{"compound": "clean TiN(100)", "system": "MoO2Cl2 adsorbed on a full inhibitor layer of benzaldehyde (bound by benzaldehyde → benzaldehyde*; 2.2 per nm²), cell footprint 1.78 nm²", "method": "r2SCAN+rVV10", "remark": "its electronic state is in doubt", "shortest distance from the molecule's Cl to the surface's Ti [Å]": 2.62, "shortest distance from the molecule's O to the surface's Ti [Å]": 1.78, "height of the precursor's Mo above the undisturbed layer's top heavy atom [Å]": 0.1, "net Bader charge of the adsorbed molecule [e]": -1.20}